hexagonal CdS(11-20)/monoclinic ScNbO4(010); r2SCAN+rVV10; ideal work of separation 0.85 J/m²; minimum atom–atom distance between film and substrate 2.30 Å; dipole-induced potential shift at the interface 0.22 eV
Pt(111) on In2O3(110) (bixbyite structure); r2SCAN+rVV10 (remark: this method failed a lab check: a work of adhesion's change between two substrates); ideal work of separation 1.75 J/m²; W_ad (capped at 2γ_metal) 1.75 J/m²; wetting angle 100 deg
tetragonal PbTiO3(100)/rhombohedral YI3(0001); r2SCAN+rVV10; ideal work of separation 0.30 J/m²; minimum atom–atom distance between film and substrate 3.30 Å; dipole-induced potential shift at the interface 0.53 eV
tetragonal Ga2AsP(100) [zincblende (110)]/orthorhombic InS(100); r2SCAN+rVV10; ideal work of separation 0.64 J/m²; minimum atom–atom distance between film and substrate 2.29 Å; dipole-induced potential shift at the interface -0.22 eV